Computed values

compound  system  method  remark  ionization potential [eV]
Bi₄SSe₃Te₂  2D slab  PBE  -  5.67
CdNi2Br6  sheet  LDA  -  5.99
Pt4SeS7  sheet  r2SCAN  doubtful  6.60
Ga₂TeSe  2D slab  r2SCAN  doubtful  5.80